First-principles data

SevenNet-0 (machine-learned potential) predicts that ordered Ta0.5Nb0.5C (space group P-3m1) has an elastic stiffness constant C44 of 136.3 GPa.
LDA predicts that ordered Sn1.5Ge1.5As4 (space group R-3m) has a mean density of states in a window of roughly ±0.4 eV centred on EF of 0.606 states/eV per atom.
PBEsol predicts that Nb2CuAl (space group Pmmm) (+2% biaxial strain in the (001) plane, other dimensions held) (remark: without LO-TO splitting) has a highest-frequency Γ mode without LO–TO splitting of 330 cm^-1.
PET-OMat-S (machine-learned potential) predicts that GeSi5 (space group I-4m2) has an arithmetic mean of the Voigt and Reuss shear moduli of 58.17 GPa, a Young's modulus (Voigt–Reuss–Hill average) of 141.3 GPa, an elastic stiffness constant C11 of 169.3 GPa, an elastic stiffness constant C12 of 26.25 GPa, an elastic stiffness constant C13 of 53.24 GPa and an elastic stiffness constant C33 of 140.0 GPa.